N vacancy close to the GaN(0001)/Al2SiO5 interface, 3.5 Å deep in GaN from interface 2, the N-polar (000-1) face of GaN in contact with Al2SiO5, 4-fold Ga coordinated by TASK (remark: one site in one model; shallow levels aren't counted) => q(EF = E_VBM), GaN 3 e, equilibrium charge state with EF at the conduction band edge of GaN -1 e